Pb₇S₃Se₃Te (Cm, No. 8), Na-for-Pb substitution (site 2 of 7), sublattice concentration 1/21
functional: DFT-HSE06
calculated widest band gap in the vicinity of the Fermi level: 0.904 eV
calculated HOMO-LUMO gap: 0.000 eV

LiNbO3-type magnesium titanium trioxide
functional: MS-B86bl
calculated widest band gap in the vicinity of the Fermi level: 3.836 eV
calculated HOMO-LUMO gap: 3.836 eV
measured: MgTiO3 (geikielite, R-3): band gap 3.7 eV

MgCu₂SiS₄ (Pmn2₁, No. 31), Ta-for-Cu substitution, sublattice concentration 1/8
functional: DFT-r2SCAN
net spin magnetization integrated over the cell: 2 Bohr magnetons
largest single-site spin moment (m_max): 0.794 Bohr magnetons

MgB₂S₄ (I4/m, No. 87), neutral Mg vacancy defect, 56-atom supercell
functional: DFT (LDA)
remark: doubtful
net spin magnetization integrated over the cell: 0.410 Bohr magnetons
largest single-site spin moment (m_max): 0.061 Bohr magnetons